Simulation summary

When the aqueous cleavage of the Si-O bond of Si(CH3)3-OSi(OH)3 (a cluster model of a silylated oxide or low-k film) by acetic acid (explicit solvation by 3 further H2O, 1 mol dm⁻³ etchant, by an associative mechanism) is calculated with PBE0-D3(BJ)/SMD//B3LYP-D4 (remark: this method missed its lab check), the relative Gibbs energy of the pre-reactive complex (25 °C, separated reactants as zero) is 9.1 kJ/mol, the Gibbs free energy of the first transition state (Si-O bond formation and 2 H transfers) relative to the separated reactants at 25 °C is 121.5 kJ/mol, the ΔG of the adduct intermediate with respect to the separate reactants at 25 °C is 116.4 kJ/mol, the ΔG_TS2 (Si-O breaking + H transfer, T = 25 °C, relative to the free reactants) is 117.1 kJ/mol and the Gibbs energy ΔG of the post-reactive complex relative to the reactants at infinite separation (25 °C) is 39.0 kJ/mol.
When a surface Zn atom (bonded to 3 O, and to N of the adsorbate; 1.7 Å below the adsorbate-free surface's top heavy atom) beside intact adsorbed N2O on clean a-InGaZnO4 slab (adsorption density 0.86 nm⁻²) is calculated with r2SCAN ΔSCF on r2SCAN+rVV10 geometries (remark: its lab check passed, but had no case like this; one small patch, and a learned potential made the glass), the EB(Zn 2p3/2) − EB(substrate Zn 2p3/2) is 0.69 eV, the initial-state component of the Zn 2p3/2 binding energy shift with respect to the substrate line is 0.60 eV and the ΔBE_final(Zn 2p3/2) vs. substrate peak is 0.09 eV.
When P at the Σ7 (0001) twist grain boundary in hcp Ru (one solute atom per 1.33 nm²) is calculated with DFT-r2SCAN (remark: only its sign was checked against measurements), the Rice-Wang change in work of separation per solute atom, solute at its most stable site on either fracture surface (negative if embrittling) is -1.52 eV and the W_sep(segregated) − W_sep(clean), solute at the lowest-energy site on either fracture surface is -0.18 J m⁻².
We ran LAK on r2SCAN geometries on a metal with a share of the trapped electrons at interstitial H (charge -1; with two electrons trapped on metals) in amorphous oxide of In and Ga in the atomic ratio 3:1 (remark: such values missed their lab check, which had only other elements; a learned potential made the glass; most sites may ionize in a larger cell; some sites aren't minima in HSE06; some sites include a lasting rearrangement of the glass; most sites are probably less stable than at charge +1) and found that its absolute value of C_Q(¹¹⁵In), averaged over 25 In-occupied sites is 256 MHz, its smallest ¹¹⁵In NMR quadrupolar coupling magnitude C_Q among 25 sites where the atom in question is indium is 58 MHz, its ¹¹⁵In nuclear quadrupole coupling constant C_Q (absolute value, maximum over 25 indium sites) is 529 MHz, its standard deviation (1σ) of the magnitude of the ¹¹⁵In quadrupolar coupling constant C_Q over 25 In sites is 110 MHz, its mean magnitude of the ¹¹⁵In quadrupolar coupling constant C_Q over the 5 sites coordinated by 3 O is 347 MHz and its mean magnitude of the ¹¹⁵In quadrupolar coupling constant C_Q over the 13 sites coordinated by 4 O is 253 MHz.
When the reaction O-H* + Hf(NMe2)4 → O-Hf(NMe2)3* + HNMe2 (Hf(NMe2)4 = tetrakis(dimethylamido)hafnium) at a full inhibitor layer of aniline (bound by aniline + OH* → C6H6N* + H2O; 2.3 per nm²) on hydroxylated ZrO2(-111) in the monoclinic phase, with 4.5 bridging OH/nm² (cell footprint 1.33 nm²) is calculated with HSE06-D3(BJ)//r2SCAN+rVV10 (remark: not checked against measurements), the adsorbed-product state energy with respect to the isolated reactants is -1.73 eV and the ΔE, separated reactants → separated products is -1.25 eV.
We ran PBEsol at r2SCAN's lattice on B on C's site next to Ge on C's site in C (Fd-3m) (charge +1, C3v symmetry) and found that its average distance between the defect B atom and 3 neighboring C atoms is 1.527 Å.
We ran PBEsol ΔSCF on r2SCAN geometries on Al on Si's site next to a vacancy of N in β-Si3N4 (P63/m) (charge 0, on the N site with 3 Si at 1.73 Å, atom: Al with 3 N at 1.81 Å, part of the defect) (remark: such values missed their lab check, which had only other elements) and found that its Al 2p core-level shift with respect to Al_Si in the -1 charge state is 1.23 eV.
We ran r2SCAN+rVV10//rev-vdW-DF2 on the reaction MoCp(CO)2(NO)* → Mo(CO)2(NO)* + (Cp)* on Mo(110) precovered with 1.7 (Cp) per nm² (1.75 nm² cell) (remark: the same calculation in rev-vdW-DF2 missed its lab check on clean surfaces' barriers; the barrier may be too high, as the path starts above the reactants' lowest state) and found that its ETS relative to the gas-phase reactant is -3.93 eV.
When the gas-phase reaction Si(CH3)3(NHSi(CH3)3) + SiH3NHSiH3 → Si(CH3)3(N(SiH3)2) + Si(CH3)3(NH2) (second reactant: a molecular model of an imide bridge; surface modeled: silicon nitride) is calculated with r2SCAN-D4//ωB97X-D3(BJ) (remark: not checked against measurements), the enthalpy of activation at 298 K (singlet pathway, from separated reactants) is 130.4 kJ/mol.
We ran B2GP-PLYP-D3(BJ)//ωB97X-D3(BJ) on the reaction MoCl(CO)2(g) + e⁻ → MoCl(CO)⁺(g) + CO(g) + 2e⁻ (remark: not checked against measurements; a ground state's spin is unsure) and found that its thermochemical threshold at 0 K is 9.42 eV.
When an O atom (bonded to 4 In; to 3 In without the defect; 3.27 Å from the defect) at interstitial H (charge -1; as a hydroxyl; nearest metals In at 2.4 Å, In at 2.5 Å, In at 2.6 Å, In at 2.8 Å and In at 3.1 Å) in In2O3 in the amorphous state is calculated with DFT-r2SCAN (remark: not checked against measurements; a learned potential made the glass; the structure isn't a minimum in HSE06; metals trap two of the electrons, and in HSE06 such forms are almost never as stable as charge +1; includes a lasting rearrangement of the glass; without the cell's charged background, about 0.2 eV higher per unit of positive charge; with the core hole its sign may differ), the O 1s binding energy shift in the initial-state approximation, relative to the O mean in the pristine film is -0.08 eV and the initial-state O 1s core-level binding energy shift relative to the same atom in the defect-free structure is 0.16 eV.
We ran rev-vdW-DF2 on CH3CC on the mixed aluminum/rhodium-terminated RhAl (110) surface and found that its nearest-neighbour C_ads–Al_surf distance is 1.93 Å, its nearest-neighbour C_ads–Rh_surf distance is 2.20 Å, its d_max(C-C) within the adsorbate is 1.49 Å and its C–H bond distance in the adsorbate is 1.10 Å.
When CdCl2-type NiI2 is calculated with rev-vdW-DF2 (remark: open d shells are described poorly without a U), the ω_max (no LO–TO splitting) is 166 cm^-1, the zero-point vibrational energy is 0.020 eV per atom and the phonon entropy at 298 K per mole of formula units is 132.7 J/(mol K).
When a Cl atom (in Cl3HOW; bonded to W; accepting an H bond from O) of the adsorbed product of the step O-WCl4* + H2O → O-WCl3(OH)* + HCl (earlier: WCl5 binds at O-H and loses Cl as HCl) on SiO2(101) (α-cristobalite, single SiOH: 4.9 nm⁻²) (adsorption density 0.61 nm⁻²) is calculated with r2SCAN ΔSCF on r2SCAN+rVV10 geometries (remark: its lab check passed, but had no case like this; the product may have lower forms), the Cl 2p3/2 core-level binding energy (CLBE, from the surface's pre-adsorption vacuum level, aligned to one measured peak) is 204.38 eV.
When gaseous Rh(NO) (name: nitrosylrhodium) is calculated with binary-encounter-Bethe (BEB) theory on Hartree-Fock orbitals with an ωB97M-V threshold (remark: not checked against measurements; its ionization threshold is unsure; Hartree-Fock's electronic state may differ from DFT's), the σ_max (total electron-impact ionization) is 9.33 Å² and the electron energy at the ionization cross section maximum is 82 eV.
We ran DD-r2SCAN on F on O's site in HfO2 (Pca21) (on the O site with 3 Hf neighbours at a mean 2.10 Å, net spin 0 μB at charge +1 and 1 μB at charge 0) (remark: one charge is never the lowest (negative U); from an extrapolated curve; such values missed their lab check) and found that its Franck–Condon energy EFC in final charge state 0, from the ground-state geometry of initial charge state +1 is 0.89 eV and its mean number of phonons emitted (Huang–Rhys factor) on relaxing in charge state 0 from the charge +1 geometry is 24.
We ran PBE0-D3(BJ)//ωB97X-D3(BJ) on the product complex of the gas-phase protolysis Cu(iPr-amd) + HCl → CuCl + HiPr-amd (singlet; HiPr-amd: N,N'-diisopropylacetamidine, iPr-amd: N,N'-diisopropylacetamidinate) (remark: not checked against measurements) and found that its enthalpy minus the summed enthalpies of the isolated reactants, all at 298 K is -279.1 kJ/mol.
We ran HSE06 + Boltzmann transport with a constant mean free path on tetragonal Hf2CuSb3 (P-4m2, tetragonal) (r2SCAN-optimized geometry) (remark: the same calculation in r2SCAN missed its lab check; a component's sign depends on the scattering that is assumed; so anisotropic that a polycrystal's value can lie far from the mean) and found that its ordinary Hall coefficient R0 at 295 K in a weak field parallel to a (negative for electron-like carriers) is 2.23 ×10⁻¹⁰ m³/C, its RH (ordinary, B → 0, B ∥ c, T = 295 K, negative if electron-like) is 4.83 ×10⁻¹⁰ m³/C and its directional mean of the ordinary Hall coefficient for ωcτ ≪ 1 at 295 K (RH < 0 for electrons) is 3.10 ×10⁻¹⁰ m³/C.
When near-surface diffusion of B away from the bulk in Al/Sc-terminated Al3Sc(111) (from the preferred subsurface site in the top 2.15 Å to the preferred adsorption site, at 1.1 B atoms per nm²) is calculated with BEEF-vdW + harmonic transition-state theory on rescaled rev-vdW-DF2 geometries and vibrations (remark: not checked against measurements; a host atom moved far off its site), the log₁₀ rate constant (s⁻¹) at 200 °C is 4.9, the log₁₀ rate constant (s⁻¹) at 300 °C is 6.4 and the log₁₀ rate constant (s⁻¹) at 400 °C is 7.4.
When an O atom (neighbours Ga at 1.84 Å (which has 4 O), Ga at 1.87 Å (4 O), Ga at 2.08 Å (5 O); 3.33 Å from the defect) at an O vacancy (charge +2; the missing O was bonded to 3 Ga; nearest metals Ga at 2.2 Å, Ga at 2.3 Å, Ga at 2.7 Å, Ga at 3.3 Å and Ga at 3.8 Å) in Ga2O3 in the amorphous state is calculated with DFT-r2SCAN (remark: not checked against measurements; a learned potential made the glass; without the cell's charged background, about 0.2 eV higher per unit of positive charge; with the core hole its sign may differ), the O 1s binding energy shift in the initial-state approximation, relative to the O mean in the pristine film is 0.30 eV and the initial-state O 1s core-level binding energy shift relative to the same atom in the defect-free structure is 1.02 eV.
When the reaction [C4H9S]* + MoCl5 → Cl* + [C4H9S]MoCl4 at a full inhibitor layer of butanethiol (bound by BuSH + OH* → C4H9S* + H2O; 5.7 per nm²) on native oxide of Co metal (wurtzite CoO(0001) model, 5.7 bridging OH groups per nm²) (cell footprint 1.40 nm²) is calculated with r2SCAN+rVV10 (remark: not checked against measurements; a higher saddle may lie on the way; from a constrained structure, not a true saddle; its electronic state is in doubt), the transition-state energy referenced to the reactants at infinite separation is 0.97 eV and the energy barrier with respect to the adsorbed state is 1.72 eV.
When the ionizing collision of an electron with a free ZrF2Cl molecule producing ZrF2 + Cl⁺ + 2e is calculated with CCSD(T)//ωB97X-D3(BJ) (remark: not checked against measurements; a ground state's spin is unsure), the thermochemical threshold at 0 K is 18.29 eV.
When a rhodium adatom on copper (110) is calculated with transition-state theory on RPBE with r2SCAN+rVV10's prefactor (remark: the same calculation in r2SCAN+rVV10 missed its lab check on barriers; the prefactor is assumed, and may be tenfold off), the rate constant kex(25 °C) per path for exchange with a surface atom is 8.6e+06 s⁻¹, the rate constant kex(100 °C) per path for exchange with a surface atom is 1.1e+08 s⁻¹, the rate constant kex(250 °C) per path for exchange with a surface atom is 1.9e+09 s⁻¹ and the rate constant kex(400 °C) per path for exchange with a surface atom is 9.2e+09 s⁻¹.
We ran DFT-HSE06 on Pd on Zn's site in wurtzite ZnO (P63mc) (net spin 3 μB at charge +1 and 2 μB at charge 0) and found that its charge-state transition level (0/+1) referenced to the VBM is 1.16 eV and its charge-state transition level (0/+1) under the CBM is 1.38 eV.
We ran DFT-r2SCAN on an In atom (bonded to 6 O at 2.11 to 2.30 Å) in amorphous In-Ga-Zn oxide (In:Ga:Zn = 2:1:2) (defect-free, quenched sample 3) (remark: such values missed their lab check, which had only other elements; a learned potential made the glass) and found that its ¹¹⁵In nuclear quadrupole coupling constant (C_Q) is 192 MHz and its ηQ is 0.68.
We ran PBE0-D3(BJ)//ωB97X-D3(BJ) on the dissociation of InF2I into InFI and F in the gas phase (remark: not checked against measurements) and found that its bond dissociation energy (BDE) at 0 K is 4.24 eV.
We ran DFT-PBEsol on wurtzite AlN with Sc on 33.3% of the cation sites, with the dopants confined to every second basal plane (stress-free, Al32Sc16N48 cell, single domain) and found that its stiffness matrix element C11 is 295 GPa, its stiffness matrix element C12 is 135 GPa, its stiffness matrix element C13 is 130 GPa, its stiffness matrix element C33 is 214 GPa and its stiffness matrix element C44 is 85 GPa.
We ran DLPNO-CCSD(T)/CBS//B3LYP-D4 plus ωB97M-V/SMD solvation on the aqueous cleavage of the Si-Si bond of Si(SiH3)(OH)2-SiH3 (a cluster model of silicon) by two HF (3 further explicit waters, etchant at 1 mol/L, its parts already together, associative path) (remark: this method missed its lab check; the change with temperature is unreliable) and found that its log10 of the pseudo-first-order Eyring rate constant per bond in s⁻¹ at 80 °C and 1 mol/L preassociated etchant is -1.6.
We ran PBE0-D3(BJ)/SMD//B3LYP-D4 with no outer waters on the ligand-exchange equilibrium [Sn(OH)4(H2O)2] + NH2OH ⇌ [Sn(NH2OH)(OH)4(H2O)] + H2O in water (ligand, in any protonation state: hydroxylamine) (remark: not checked against measurements, and ωB97M-V/SMD's mean absolute error on binding constants is 8.1 log units) and found that its log Keq at 25 °C is 4.5.
When solid Al2(NEt2)2(tBu)Cl3 (hypothetical molecular crystal built by substitution into the Ga analogue's structure, P21/c, 4 f.u. per primitive cell) is calculated with rev-vdW-DF2 (remark: this method missed its lab check on differences between like compounds; this functional's sublimation energies depend on the pseudopotentials), the E_sub (no ZPE or thermal corrections) is 128.5 kJ/mol, the enthalpy of sublimation at 298 K, estimated as the static sublimation energy minus 2RT is 123.6 kJ/mol, the intermolecular cohesive energy (molecules fixed in their crystal conformation) is 130.6 kJ/mol and the ΔE_intra (crystal conformation → relaxed gas-phase conformation) is -2.1 kJ/mol.
When orthorhombic TaPtTe5 (Cmcm, orthorhombic) (r²SCAN geometry, a < b < c setting) is calculated with HSE06 + Boltzmann transport with a constant relaxation time (remark: the same calculation in r2SCAN missed its lab check on Hall coefficients for a constant mean free path; without dispersion, so weakly bound layers or chains may lie too far apart; so anisotropic that a polycrystal's value can lie far from the mean; numerically unsure, as it hardly conducts in one direction), the ordinary Hall coefficient R0 at 295 K in a weak field parallel to a (negative for electron-like carriers) is 29.6 ×10⁻¹⁰ m³/C, the normal Hall coefficient at 295 K (low field along b, negative for n-type conduction) is 3.53 ×10⁻¹⁰ m³/C, the RH (ordinary, B → 0, B ∥ c, T = 295 K, negative if electron-like) is 0.074 ×10⁻¹⁰ m³/C and the directional mean of the ordinary Hall coefficient for ωcτ ≪ 1 at 295 K (RH < 0 for electrons) is 11.1 ×10⁻¹⁰ m³/C.
When polar orthorhombic (Pca21) HfO2 with La on 12.5% of the cation sites and compensating vacancies on 3.12% of the O sites (fully relaxed Hf28La4O62 supercell, one special quasi-random structure) is calculated with r2SCAN+rVV10 (remark: not checked against measurements), the lattice parameter a is 5.269 Å, the cell parameter b is 5.094 Å and the unit-cell dimension along the c axis is 5.146 Å.